compound; space group; functional; result
Ag5Ga; C2/m; r2SCAN; "Ag 4d orbital occupancy per atom 9.8; occupied Ag 4d band centre relative to EF -4.98 eV; Ga 4s orbital occupancy per atom 1.5; occupied Ga 4s band centre relative to EF -6.40 eV; Ga 4p orbital occupancy per atom 2.6; occupied Ga 4p band centre relative to EF -3.31 eV"
Y2PdGa7; P4mm; r2SCAN; "Y 4d orbital occupancy per atom 2.0; occupied Y 4d band centre relative to EF -2.70 eV; Pd 4d orbital occupancy per atom 9.2; occupied Pd 4d band centre relative to EF -3.96 eV; Ga 4s orbital occupancy per atom 1.0; occupied Ga 4s band centre relative to EF -7.09 eV"